Calculated properties

Y4Cu2AuSb8 [P-4m2]
functional: r²SCAN+rVV10
density: 7.56 g/cm³
energy above competing phases: 23 meV/atom
cohesive energy: 4.21 eV/atom
states at Fermi level: 0.29 per eV per atom

ordered Ba₀.₈₇₅Sr₀.₁₂₅Zn₂O₃ [No. 69]
functional: r²SCANh
calculated band gap with spin-orbit coupling: 2.94 eV
density: 6.56 g/cm³
energy above competing phases: 27 meV/atom

dysprosium scandium sulfide Dy₃Sc₂S₇ [No. 12]
functional: r2SCAN
energy of formation: -2.33 eV per atom

Lu5Pb3 [P63/mcm], (10-10) surface
functional: r2SCAN
work function: 4.29 eV

indium chromium oxide In₂Cr₃O₈ [No. 12]
functional: r2SCAN
energy of formation: -2.13 eV per atom

intermetallic LaPd₂Pt₃ [No. 191]
functional: r2SCAN
net moment: 0.00 μB per atom

Mg7In5 [C2/m]
functional: r2SCAN
volume: 23.1 Å³ per atom

calcium bismuth arsenide Ca₃BiAs [No. 59], carbon dopant on an arsenic site
functional: the study of a defect (r²SCAN+rVV10, against HSE06's band edges)
defect's formation energy in mid-gap, under the growth that favours it: 3.19 eV

rubidium copper antimonide RbCu₂Sb₂ [No. 12]
functional: r²SCAN+rVV10
net moment: 0.00 μB per atom

α-Ta5Si3 [I4/mcm]
functional: r2SCAN
elongation of the equilibrium shape: 1
flatness of the equilibrium shape: 1.18
share of the equilibrium shape on its main form of face: 29 %
mean surface energy of the equilibrium shape: 2.53 J/m²
formation energy of a 5 nm particle: -0.307 eV per atom
sphericity of the equilibrium shape: 0.97

chalcopyrite cadmium silicon phosphide
functional: TASK
calculated excess of the least direct gap over the band gap in TASK: 0.00 eV

SiAs₂Se₄ [No. 166]
functional: rev-vdW-DF2
energy of formation: -0.09 eV per atom

titanium tin oxide Ti₄SnO₁₀ [No. 2]
functional: r²SCAN+rVV10
volume: 10.7 Å³ per atom

strontium cadmium oxide SrCdO₂ [No. 62]
functional: r2SCAN
bulk modulus: 106 GPa

intermetallic La₄ThBi₅ [No. 87]
functional: r²SCAN+rVV10
remark: 100% if the elements aren't told apart
share of the equilibrium shape on its main form of face: 66 %

Ge₅Te₆ [No. 166]
functional: r2SCAN
density: 6.13 g/cm³
energy above competing phases: 46 meV/atom
cohesive energy: 3.02 eV/atom
states at Fermi level: 0.53 per eV per atom

intermetallic MoRu₃ [No. 194]
functional: PBEsol
bulk modulus: 329 GPa

Ag32Sn7MoSe32 [Cm]
functional: r²SCAN+rVV10
shear modulus: 10 GPa
Young's modulus: 29 GPa

lanthanum gallium germanide La₃Ga₄Ge₄ [No. 71]
functional: r²SCAN+rVV10
energy of formation: -0.62 eV per atom

SrCu2Al3 [P6/mmm], (10-10) surface
functional: r2SCAN
remark: on the SrAl side of (10−10), next to Al and Sr
energy of H2O's fragments side by side in r2SCAN: -2.47 eV

tantalum nickel nitride Ta₄Ni₂N [No. 227], (111) surface plane
functional: r2SCAN
adsorption energy of H by r2SCAN: -1.05 eV

BN (boron nitride) [No. 42]
functional: r²SCAN+D4
static permittivity: 5.1
experiment: BN (hexagonal, P63/mmc): static permittivity = 4 (ceramic, hot isostatically pressed, porosity up to 2%)

hafnium titanium nitride Hf₂TiN₂ [No. 12], neutral vacant nitrogen site
functional: r2SCAN
change of the net moment by a vacancy: 1 μB

barium bismuth chromium fluoride Ba₈BiCr₇F₄₀ [No. 1]
functional: r²SCAN+U
shear modulus: 22 GPa
Young's modulus: 58 GPa